We ran HSE06 hybrid DFT on the point defect Os$_{Zr}$ in monoclinic ZrO$_{2}$ (P2$_{1}$/c) (μ$_{tot}$(q = -2) = 0 μB, μ$_{tot}$(q = -3) = 1 μB, q = -2 in a metastable atomic configuration) (remark: a lower electronic state was found; one charge is never the lowest (negative U); the host also self-traps holes; such barriers missed their lab check, and real ones can be far lower) and found that its Marcus capture barrier (hole capture at charge -3) is 2.00 eV.
We ran r2SCAN+rVV10 on Co(CO)$_{3}$(NO) on the 0.25 ML hcp-O (2×2) precovered Ru(0001) surface (non-dissociative adsorption, θ = 0.99 nm⁻²) and found that its deformation energy of the surface is 0.89 eV, its deformation energy of the adsorbate is 2.58 eV, its interaction energy of the deformed adsorbate and surface is -7.02 eV and its nonlocal dispersion term of the adsorption energy is -0.90 eV.
When the reaction I(g) → I(surface) on initially clean NiSi(010) (Pnma setting, b the shortest axis) after adsorption of 3.5 I/nm² (periodic surface cell, 1.13 nm² in area) is calculated with r2SCAN+rVV10 (remark: not checked against measurements; a rebuilt layer, which a real surface needn't reach; the starting surface has a lower form), the mean reaction energy (from zero up to this coverage) is -2.78 eV.
When an ordered monolayer of the alkyne C10H18 (R-C≡CH → RCC* + ½ H2, R = octyl) on bare Co(0001) (4.76 molecules per nm², 1 per cell) is calculated with rev-vdW-DF2 (remark: this kind of calculation missed its lab check; such changes were mostly too negative), the change in work function on coating is -1.36 eV.
We ran rev-vdW-DF2 on the dissociation of CH$_{3}$NH$_{2}$* into CH$_{3}$* and NH$_{2}$* on Mo/N-terminated β-Mo$_{2}$N(001) and found that its C-N distance in the transition state (breaking bond) is 1.95 Å, its magnitude of the transition state's imaginary frequency (rigid slab) is 721 cm-1, its net Bader charge on the adsorbate in the transition state is -0.28 e and its zero-point correction to the forward barrier is -0.18 eV.
When the dissociation of gaseous Si(SiH$_{3}$)$_{3}$ into Si(SiH$_{3}$)$_{2}$ and SiH$_{3}$ is calculated with B2GP-PLYP-D3(BJ)//ωB97X-D3(BJ) (remark: not checked against measurements), the bond dissociation energy at 0 K is 2.72 eV.
When a Ga atom (bonded to 4 O at 1.85 to 1.92 Å) (the higher in coupling of 2 such) in amorphous 4:2:3 indium-gallium-zinc oxide (pristine structure from quench run 2) is calculated with r2SCAN meta-GGA (remark: such values missed their lab check; a learned potential made the glass), the quadrupole coupling C_Q of ⁷¹Ga is 15.8 MHz and the field-gradient asymmetry η is 0.68.
When methanethiol adsorbed on methylated amorphous SiO2 (a model of SiOCH), with 2.8 Si-CH3 and 1.4 OH per nm² (1.45 nm² cell) is calculated with ωB97M-V//r2SCAN+rVV10 (remark: not checked against measurements; one patch of a glass that a learned potential made; the slab may have a lower form), the molecular adsorption energy (negative if bound) is -0.54 eV.